DFT results

Within PET-MAD-S 1.6 (machine-learned potential), Ba2GaSe (Cmcm, No. 63) is found to have a bulk modulus K of 31 GPa.
Br2Pd (Pa-3, No. 205) was studied in LDA, where its bulk modulus K equals 88 GPa.
Within r2SCAN, MoTi (Fd-3m, No. 227) is found to have a bulk modulus K of 185 GPa.
Within HSE06, CdKRbTe (F-43m, No. 216) is found to have a bulk modulus K of 14 GPa.
C4Cr4U (I4/m, No. 87) was studied in PBEsol, where its bulk modulus K equals 249 GPa.
Within PBEsol, Au6MnTi (C2/m, No. 12) is found to have a bulk modulus K of 167 GPa.
Hg2STe2Zn (I-4m2, No. 119) was studied in optPBE-vdW, where its bulk modulus K equals 40 GPa.
Within PET-OMAD-S (machine-learned potential), AuCa4Pd2 (R-3m, No. 166) is found to have a bulk modulus K of 46 GPa.
Within r2SCAN, NbNi7 (P-6m2, No. 187) is found to have a bulk modulus K of 226 GPa.
Within PET-OMat-S (machine-learned potential), HfK2PbSe4 (P2/m, No. 10) is found to have a bulk modulus K of 34 GPa.
Within PBEsol, SrRu2O6 (P63/mcm) is found to have a bulk modulus K of 102 GPa.
HgZn4S3Se2 (Imm2) was studied in PET-OMat-S (machine-learned potential), where its bulk modulus K equals 59 GPa.
CuGa2Hf6 (P-62m, No. 189) was studied in PET-OMat-S (machine-learned potential), where its bulk modulus K equals 117 GPa.
Bi2O5S (P1, No. 1) was studied in PBEsol, where its bulk modulus K equals 51 GPa.
Within PBEsol, Ag2SSnTe2 (P3m1, No. 156) is found to have a bulk modulus K of 70 GPa.
Within MACE-MPA-0 (machine-learned potential), Cd2Se3Sn (P-3m1, No. 164) is found to have a bulk modulus K of 53 GPa.